PuPt (space group R-3m, rhombohedral) by HSE06 (remark: not the ground state) => calculated band gap 0.00 eV
FeCoPt5 (space group R3m, rhombohedral), +0.5% [0001] uniaxial strain by GGA-PBEsol => calculated band gap 0.00 eV
Co4Ga (space group I4/m, tetragonal), -3.6% biaxial (001) strain at constant perpendicular cell length by GGA-PBEsol => calculated band gap 0.00 eV
ordered Sc0.25Ga0.25Al0.5N (space group Pm, monoclinic), Pm-ordered, unlike-pair fraction 46% by GW (G₀W₀@HSE06) => calculated band gap 5.04 eV
C3Si5 (space group Pmm2, orthorhombic) by GGA-PBEsol => calculated band gap 0.00 eV
HgGaCl4 (space group P-1, triclinic), +1.2% [100] uniaxial strain by r2SCAN+D3(BJ) => calculated band gap 3.12 eV
Pd7Cd (space group Fm-3m, cubic), +1.2% isotropic strain within the (110) plane by HISS => calculated band gap 0.00 eV
TlRbK2Cl4 (space group P2/m) by HSE06 => calculated band gap 5.18 eV
SrAg3Al2 (space group P6/mmm), -3% uniaxial strain along [0001] by HSE06 => calculated band gap 0.00 eV
Pd8SbP2 (space group C2/m, monoclinic) by GGA-PBEsol => calculated band gap 0.00 eV
AlAs by GW (G₀W₀@PBE) => calculated band gap 2.02 eV [expt.: band gap 2.13 eV (zincblende, 300 K, indirect)]
C6H14N2Te10 (space group P-1, triclinic) by PBEsol+D3 => calculated band gap 0.66 eV
SrMgS2 (space group Pmmn, orthorhombic) by HSE06 => calculated band gap 3.36 eV
HfAgZn2 (space group Fm-3m, cubic) by rSCAN => calculated band gap 0.00 eV
Ru2CoNi4 (space group Imm2, orthorhombic) by HSE06 => calculated band gap 0.00 eV
Hf2NiAl3 (space group R-3m) by HSE06 => calculated band gap 0.00 eV